Crystal & Space group & Functional & Result \\
\hline
Mg4 Mn9 O13 & No. 160 & r²SCAN+U shifted to the HSE06 gap & RI at 589 nm (polarization ⊥ c) 2.01; refractive index n in the crystallographic c direction at λ = 589 nm 2.03 \\
Ag1 F5 Tl1 & No. 71 & r²SCAN shifted to the HSE06 gap & real part of the refractive index for E ∥ a at 589 nm 1.97; real part of the refractive index for E ∥ b at 589 nm 1.73; refractive index n in the crystallographic c direction at λ = 589 nm 2.10 \\
Na1 P2 S6 Sm1 & No. 14 & r²SCAN shifted to the HSE06 gap & real part of the refractive index for E ∥ b at 589 nm 2.41; refractive index at 589 nm for light polarized at 9° to a 2.42; refractive index at 589 nm nearly normal to the ab plane 2.52 \\
Cl2 Co1 O3 Sb2 & No. 2 & r²SCAN+U+rVV10 shifted to the HSE06 gap & refractive index at 589 nm for light polarized at 31° to b 2.05; n (λ = 589 nm, E at 27° to c) 2.13; refractive index at 589 nm for light polarized at 34° to a 2.24 \\
Cs1 Mg1 Sb1 & No. 129 & r²SCAN+rVV10 shifted to the HSE06 gap & RI at 589 nm (polarization ⊥ c) 3.30; refractive index n in the crystallographic c direction at λ = 589 nm 3.02 \\
Ba1 Cu1 Lu1 S3 & No. 63 & r²SCAN shifted to the HSE06 gap & real part of the refractive index for E ∥ a at 589 nm 2.59; real part of the refractive index for E ∥ b at 589 nm 2.51; refractive index n in the crystallographic c direction at λ = 589 nm 2.58 \\
Cu1 Li3 S2 & No. 72 & r²SCAN shifted to the HSE06 gap & real part of the refractive index for E ∥ a at 589 nm 2.19; real part of the refractive index for E ∥ b at 589 nm 2.19; refractive index n in the crystallographic c direction at λ = 589 nm 2.21 \\
Ga1 In1 Se3 & No. 12 & r²SCAN+rVV10 shifted to the HSE06 gap & refractive index at 589 nm for light polarized at 4° to a 3.02; real part of the refractive index for E ∥ b at 589 nm 3.23; refractive index at 589 nm nearly normal to the ab plane 3.59 \\